- reaction CH2CCCHCHCH* + O* → CH2CCCHCHC* + OH* on the Rh(211) surface: harmonic transition-state theory on r2SCAN+rVV10//rev-vdW-DF2 (remark: the same calculation in rev-vdW-DF2 missed its lab check on barriers; the slab's lower magnetic state isn't used) log10 of the site-normalized forward rate constant in s⁻¹ at unit coverages, 200 °C 1.3, log10 of the site-normalized forward rate constant in s⁻¹ at unit coverages, 300 °C 3.3, log10 of the site-normalized forward rate constant in s⁻¹ at unit coverages, 400 °C 4.7, log10 of the reverse rate constant in s⁻¹ at 300 °C, per site at unit coverages -1.3
- pseudomorphic Zn on Pd(110): DFT (PBEsol) (remark: the same calculation in r2SCAN+rVV10 missed its lab check on wetting) film growth energy per atom for ML 1 with unstrained bulk metal as the reference (negative sign = wetting) -1.50 eV, layer 2 addition energy per atom, relative to the equilibrium bulk metal 0.11 eV, layer 3 addition energy per atom, relative to the equilibrium bulk metal -0.21 eV, energy per unit area to cover the bare substrate with one monolayer taken from the bulk metal -2.27 J m-2, per-atom atomization energy of the first adsorbed monolayer, to free atoms and the bare substrate 3.09 eV, energy cost per atom of placing the first monolayer in the second layer, with the substrate's top layer above it 0.18 eV
- ligand-exchange pathway from MoO2I2 + AlH(CH3)2 to MoH(O)2I + Al(CH3)2I in the gas phase: PW6B95-D3(BJ)//ωB97X-D3(BJ) (remark: not checked against measurements) molar reaction enthalpy ΔrH at T = 298 K -22.3 kJ/mol
- a-Si2N2O surface with 1.7 NH2 nm⁻², 3.4 OH nm⁻² and 3.4 NH nm⁻², reaction N-H* + SiH3Cl → N-SiH3* + HCl, 10 Pa gas pressure, 1.18 nm² cell: transition-state theory on rev-vdW-DF2//r2SCAN+rVV10 (remark: this method missed its lab check on sticking probabilities; its edge-sharing tetrahedra may be unusually reactive; one patch of a glass that a learned potential made; the adsorbed by-product has given its proton to another atom; the saddle may be that of another motion; the slab has a lower form) log10 of the net turnover frequency in s⁻¹ at 150 °C, neglecting competing reactions -4.3, log10 of the net turnover frequency in s⁻¹ at 250 °C, neglecting competing reactions -3.6, log10 of the net turnover frequency in s⁻¹ at 350 °C, neglecting competing reactions -3.0, log10 of the net turnover frequency in s⁻¹ at 450 °C, neglecting competing reactions -2.6
- the gas-phase dissociative electron attachment e⁻ + Co(SiCl3)(CO) → Co(CO) + SiCl3⁻: ωB97M-V//ωB97X-D3(BJ) (remark: not checked against measurements; spin-contaminated) Eth (thermochemical, 0 K) 0.10 eV
- Cu (Fm-3m), B-N interstitial pair, supercell: 108 sites, separation: 1.37 Å, shared host neighbors: 3, Cu neighbors: 6 for B, 4 for N: r2SCAN meta-GGA change in relaxation volume upon pair formation 3.1 Å3, max. displacement of a matrix atom 0.42 angstrom, partial charge on boron from Bader analysis 0.67 e, shortest B-Cu interatomic distance 2.00 angstrom, partial charge on nitrogen from Bader analysis -1.66 e, shortest N-Cu interatomic distance 1.82 angstrom
- W(CO)6 adsorbed on β-Si3N4(0001) with 6.0 F and 6.0 NH per nm², coverage 0.67 per nm², intact: RPBE-D3//r2SCAN+rVV10 (remark: not checked against measurements) adsorption energy E_ads (negative = exothermic) -0.51 eV
- Ta(N(CH3)2)(NH) adsorbed on N-terminated ε-TaN(10-11): rev-vdW-DF2 maximum Ta-N bond length within the adsorbate 2.17 angstrom, maximum C-N bond length within the adsorbate 1.48 angstrom
- α-Al2O3 (R-3c), interstitial carbon, total magnetic moment 1 μB for q = +1 and 0 μB for q = 0, metastable configuration at q = +1: r2SCAN meta-GGA (remark: one charge is never the lowest (negative U); such values missed their lab check) PL FWHM (0 K, electron capture, initial charge +1) 0.82 eV, free-to-bound emission linewidth at 0 K (hole capture in charge state 0) 0.76 eV
- amorphous indium zinc oxide (In:Zn = 2:1 in atomic ratio) with interstitial oxygen, at a site where it rests at charge 0 as a peroxide ion, with O bonded to In at 2.18 Å, In at 2.28 Å, In at 2.38 Å, In at 2.59 Å, and O bonded to In at 2.23 Å, In at 2.33 Å, In at 2.49 Å, Fermi level at the conduction band minimum, against ½O2: HISS (remark: a learned potential made the glass; not checked against measurements, and a related check on crystals missed; one site in one model) energy required to form the defect in charge state 0 1.03 eV, energy required to form the defect in charge state -2 -1.13 eV
- cubic GaP, vacancy on the phosphorus sublattice, charge 0, spin 1/2, about Cs symmetry, nucleus: Ga with 3 P at 2.35 to 2.41 Å, with the most spin, mean of 2 alike: HSE06 hybrid DFT (remark: this charge is never the stable one; the isotropic part lacks core polarization) isotropic hyperfine parameter a(⁶⁹Ga) 628 MHz, axial hyperfine coupling constant b of ⁶⁹Ga (with A∥ = a + 2b) 32.6 MHz
- the gas-phase reaction TeHBr → TeH + Br: ωB97M(2)//PBE0-D3(BJ) (remark: spin-orbit coupling is treated only roughly) bond-breaking enthalpy at 298 K 200.9 kJ/mol
- one Rh atom on free-standing monolayer 1H-WS2 with one S vacancy in the upper face, at the transition state for passing through: r2SCAN+rVV10 z − z_mid, with z_mid the mid-plane of the sheet -0.05 angstrom, atoms-in-molecules (AIM) charge on Rh -0.33 e, Hirshfeld atomic spin moment, Rh 0.25 Bohr magnetons, total magnetisation 1 Bohr magnetons, nearest-neighbour Rh–W distance 2.24 angstrom, nearest-neighbour Rh–S distance 2.33 angstrom
- Cu2O(100) with a bridging OH density of 5.6 nm⁻², as a model of the native oxide on Cu, reaction MoCp2H2 → MoH(C5H5)2* + H* (MoCp2H2 = bis(cyclopentadienyl)dihydridomolybdenum), 1.43 nm² surface unit cell: r2SCAN+rVV10 (remark: this method missed its lab check on barriers; a lower path may exist) energy barrier with respect to the adsorbed state 1.64 eV, saddle-point energy relative to the isolated reactants 0.57 eV
- oxidative addition RhCl(PF3)(g) + H2(g) → RhH2Cl(PF3)(g): ωB97X-D3(BJ) ΔrS(298 K, 1 bar) -119.5 J/(mol K), zero-point vibrational energy contribution to the heat of reaction 16.2 kJ/mol
- extra Al atom in fluorosilicate glass (SiOF) with 7% F, +1 charge state, average over supercells: DD-PBE0 on r2SCAN geometries (remark: not checked against measurements; the glass is a bond-switching model) barrier for 10 Å migration out of its deepest site 2.72 eV
- Kr + Ba system (two neutral atoms in free space), for the lowest-energy unrestricted determinant found: scalar-relativistic CCSD(T) (remark: unlike r2SCAN's) Nα − Nβ at R = 1.3 Å 2, Nα − Nβ at R = 1.5 Å 0.00, Nα − Nβ at R = 1.6 Å 0.00
- Mo(110) with half a monolayer of O adsorbed at three-fold hollows in a (2×1) pattern, Mo atom (in C6H6Mo; bonded to 6 C, and to O and 3 Mo of the surface) of reacted Mo(C6H6)2 (split into C6H6Mo (on Mo and O) and C6H6 (with no bond to the surface)), adsorbate coverage of 0.89 per nm²: r2SCAN ΔSCF on r2SCAN+rVV10 geometries (remark: its lab check passed, but had no case like this; other products may be lower; less sure for a transition metal in a compound) binding energy of the Mo 3d5/2 photoemission line (zero at the Fermi level, calibrated using one measured line) 227.54 eV, molybdenum 3d5/2 core-electron binding energy shift (ΔCEBE) from the same level in the substrate -0.36 eV, initial-state contribution to the Mo 3d5/2 core-level shift relative to the substrate peak -0.27 eV, ΔBE_final(Mo 3d5/2) vs. substrate peak -0.09 eV
- interstitial hydrogen in amorphous indium gallium zinc oxide (In:Ga:Zn = 1:2:1), mean over 11 sites with 1 Ga + 1 Zn around the site, Fermi level at the conduction band minimum, against ½H2: HSE06 hybrid DFT (remark: a learned potential made the glass; not checked against measurements) ΔEf for q = -1, considering only hydridic H for q = -1 0.98 eV
- one additional Mg atom in an amorphous SiOₓ network with x = 1.5, q = +2 e, Fermi level in mid-gap, arithmetic mean over the global-minimum sites of the cells: r2SCAN meta-GGA (remark: not checked against measurements; the glass is a bond-switching model; the glass settled further in some cells) solution energy with bulk magnesium as the reference state 1.61 eV, insertion energy relative to an isolated Mg atom -0.10 eV
- w-Zn0.67Mg0.33O with Li at 8.33% of the metal sites and charge-balancing vacancies at 4.17% of the O sites, zero external stress, random alloy modelled by one Zn28Mg16Li4O46 SQS: DFT (PBEsol) (remark: the same calculation in r2SCAN+rVV10 missed its lab check) basal-plane high-frequency permittivity ε∞,11, 3 ∥ c 3.90, electronic dielectric constant along [0001] 3.99
- gas-phase silyl group transfer between SnCl2 and SiH4 producing Sn(SiH3)Cl and HCl: transition-state theory with Eckart tunneling on PW6B95-D3(BJ)//ωB97X-D3(BJ) (remark: not checked against measurements) log10 rate constant (cm3 molecule-1 s-1, 100 °C, high-P limit) -31.6, log10 rate constant (cm3 molecule-1 s-1, 200 °C, high-P limit) -27.5, log10 rate constant (cm3 molecule-1 s-1, 300 °C, high-P limit) -24.8, log10 rate constant (cm3 molecule-1 s-1, 400 °C, high-P limit) -22.9
- low-density amorphous InGaZnO4 (4.75 g/cm³), Zn atom (bonded to 3 O at 1.89 to 1.96 Å), defect-free, melt-quenched sample 2: r2SCAN with semicore states (remark: such values missed their lab check; a learned potential made the glass) zinc-67 quadrupolar coupling C_Q 52.2 MHz
- alpha-quartz SiO2, platinum replacing silicon, total magnetic moment 1 μB for q = -1 and 0 μB for q = -2, metastable configuration at q = -2: HISS (remark: such values missed their lab check) Eem for electron capture at q = -1 (vertical, if radiative) 1.67 eV, Franck-Condon photoionization energy for electron release from charge -2 3.90 eV, Eem^vert (h⁺ capture, initial q = -2) 5.07 eV, vertical photoionization energy for hole emission from charge state -1 7.31 eV